DFT results

adsorbate-free Co(0001), recoil ejection of Co from the surface, outermost Co, 9-fold Co-Co bonded to the surface, knocked at 25° to the outward normal with a random open azimuth, 7.9 eV recoil, single trajectory, 0.63 nm² slab cell, 0 K
functional: r²SCAN molecular dynamics
kinetic energy of the cobalt atom's motion normal to the surface at 11.99 fs into the trajectory: 6.04 eV
kinetic energy of the cobalt atom's motion normal to the surface at 23.29 fs into the trajectory: 5.52 eV
kinetic energy of the cobalt atom's motion normal to the surface at 35.24 fs into the trajectory: 4.82 eV
kinetic energy of the cobalt atom's motion normal to the surface at 48.07 fs into the trajectory: 3.93 eV
kinetic energy of the cobalt atom's motion normal to the surface at 64.56 fs into the trajectory: 2.82 eV
kinetic energy of the cobalt atom's motion normal to the surface at 80.36 fs into the trajectory: 1.99 eV